DFT results

| Formula | System | Functional | Remark | Initial-state oxygen 1s core-electron binding energy minus its mean value in the film without defects [eV] | O 1s binding energy shift without final-state effects, relative to the same atom in the absence of the defect [eV] |
|---|---|---|---|---|---|
| a-Ga-Zn-O (cation ratio Ga:Zn = 1:5) | O atom (bonded to 2 Ga and 2 Zn; 3.21 Å from the defect) at interstitial H (charge -1; as H on metal; nearest metals Zn at 1.6 Å, Zn at 1.7 Å, Zn at 2.5 Å, Zn at 3.0 Å and Ga at 3.0 Å) | r2SCAN meta-GGA | not checked against measurements; a learned potential made the glass; usually not the lowest form at this charge; includes a lasting rearrangement of the glass; without the cell's charged background, about 0.2 eV higher per unit of positive charge; with the core hole its sign may differ | -0.37 | -0.05 |
| a-Ga-Zn-O (cation ratio Ga:Zn = 5:1) | O atom (bonded to 2 Ga and 1 Zn; 3.74 Å from the defect) at an O vacancy holding one H (charge -1; as H on metal; the missing O was bonded to 3 Ga; nearest metals Ga at 1.9 Å, Ga at 2.0 Å, Ga at 2.5 Å, Ga at 2.9 Å and Zn at 3.0 Å) | r2SCAN meta-GGA | not checked against measurements; a learned potential made the glass; metals trap two of the electrons; includes a lasting rearrangement of the glass; without the cell's charged background, about 0.2 eV higher per unit of positive charge; with the core hole its sign may differ | -0.38 | -0.18 |
| non-crystalline Ga2O3 | O atom (bonded to 3 Ga; 3.12 Å from the defect) (the lower in shift of 2 such) at an O vacancy (charge +2; the missing O was bonded to 3 Ga; nearest metals Ga at 1.7 Å, Ga at 2.0 Å, Ga at 2.8 Å, Ga at 3.3 Å and Ga at 3.3 Å) | r2SCAN meta-GGA | not checked against measurements; a learned potential made the glass; includes a lasting rearrangement of the glass; without the cell's charged background, about 0.2 eV higher per unit of positive charge; with the core hole its sign may differ | -0.10 | -0.18 |
| a-Ga-Zn-O (cation ratio Ga:Zn = 1:2) | O atom (bonded to 2 Ga and 1 Zn; 3.45 Å from the defect) at an O vacancy (charge +2; the missing O was bonded to 1 Ga and 3 Zn; nearest metals Zn at 2.3 Å, Zn at 2.4 Å, Zn at 2.7 Å, Ga at 3.0 Å and Ga at 3.5 Å) | r2SCAN meta-GGA | not checked against measurements; a learned potential made the glass; without the cell's charged background, about 0.2 eV higher per unit of positive charge; with the core hole its sign may differ | 0.58 | 0.05 |
| a-In-Zn-O (cation ratio In:Zn = 2:1) | O atom (bonded to 1 In and 2 Zn; 1.99 Å from the defect) at interstitial H (charge -1; as a hydroxyl; nearest metals Zn at 2.4 Å, Zn at 2.6 Å, In at 2.7 Å, In at 2.8 Å and In at 2.8 Å) | r2SCAN meta-GGA | not checked against measurements; a learned potential made the glass; it may ionize in a larger cell; metals trap two of the electrons, and in HSE06 such forms are almost never as stable as charge +1; without the cell's charged background, about 0.2 eV higher per unit of positive charge; with the core hole its sign may differ | -0.06 | 0.23 |
| a-Ga-Zn-O (cation ratio Ga:Zn = 2:1) | O atom (bonded to 2 Ga and 1 Zn; 3.51 Å from the defect) at interstitial H (charge +1; as a hydroxyl; nearest metals Ga at 2.4 Å, Ga at 2.6 Å, Zn at 2.6 Å, Ga at 2.6 Å and Zn at 3.2 Å) | r2SCAN meta-GGA | not checked against measurements; a learned potential made the glass; without the cell's charged background, about 0.2 eV higher per unit of positive charge; with the core hole its sign may differ | -0.29 | 0.09 |
| amorphous In-Ga-Zn oxide (In:Ga:Zn = 1:4:1) | O atom (bonded to 1 In and 2 Ga; 3.42 Å from the defect) at an O vacancy (charge 0; the missing O was bonded to 1 In, 2 Ga and 1 Zn; nearest metals Ga at 1.5 Å, Zn at 1.7 Å, Ga at 2.3 Å, In at 2.3 Å and Ga at 3.5 Å) | r2SCAN meta-GGA | not checked against measurements; a learned potential made the glass; with the core hole its sign may differ | 0.07 | 0.04 |
| amorphous In-Ga-Zn oxide (In:Ga:Zn = 2:3:1) | O atom (bonded to 4 Ga; 2.54 Å from the defect) at an O vacancy holding two H (charge 0; as two H on metals; the missing O was bonded to 1 In, 2 Ga and 1 Zn; nearest metals Ga at 2.0 Å, Ga at 2.2 Å, In at 2.3 Å, Zn at 2.8 Å and Ga at 3.4 Å) | r2SCAN meta-GGA | not checked against measurements; a learned potential made the glass; with the core hole its sign may differ | 0.05 | -0.11 |
| amorphous multicomponent oxide with In, Ga and Zn cations in a mole ratio of 10:1:1 | O atom (bonded to 3 In and 1 Zn; to 4 In without the defect; 2.90 Å from the defect) at an O vacancy holding one H (charge -1; as H on metal; the missing O was bonded to 4 In; nearest metals In at 2.0 Å, In at 2.4 Å, Zn at 2.6 Å, In at 2.8 Å and In at 2.8 Å) | r2SCAN meta-GGA | not checked against measurements; a learned potential made the glass; it may ionize in a larger cell; metals trap two of the electrons, and in HSE06 such forms are almost never as stable as charge +1; includes a lasting rearrangement of the glass; without the cell's charged background, about 0.2 eV higher per unit of positive charge; with the core hole its sign may differ | 0.39 | 0.34 |
| a-Ga-Zn-O (cation ratio Ga:Zn = 1:1) | O atom (bonded to 2 Ga and 1 Zn; 3.32 Å from the defect) at an O vacancy holding two H (charge 0; as two H on metals; the missing O was bonded to 1 Ga and 2 Zn; nearest metals Ga at 1.8 Å, Zn at 2.0 Å, Zn at 2.1 Å, Zn at 2.8 Å and Zn at 3.7 Å) | r2SCAN meta-GGA | not checked against measurements; a learned potential made the glass; with the core hole its sign may differ | -0.68 | 0.12 |
| a-In-Ga-O (cation ratio In:Ga = 1:1) | O atom (bonded to 2 In and 1 Ga; 2.86 Å from the defect) at an O vacancy (charge +2; the missing O was bonded to 3 In; nearest metals In at 2.7 Å, In at 2.7 Å, Ga at 2.8 Å, In at 2.9 Å and In at 3.2 Å) | r2SCAN meta-GGA | not checked against measurements; a learned potential made the glass; without the cell's charged background, about 0.2 eV higher per unit of positive charge; with the core hole its sign may differ | 0.24 | 0.03 |
| a-In-Zn-O (cation ratio In:Zn = 1:5) | O atom (bonded to 1 In and 3 Zn; 3.55 Å from the defect) at interstitial H (charge -1; as H on metal; nearest metals Zn at 1.7 Å, In at 1.9 Å, In at 2.8 Å, Zn at 2.8 Å and Zn at 2.9 Å) | r2SCAN meta-GGA | not checked against measurements; a learned potential made the glass; usually not the lowest form at this charge; without the cell's charged background, about 0.2 eV higher per unit of positive charge; with the core hole its sign may differ | -0.12 | -0.01 |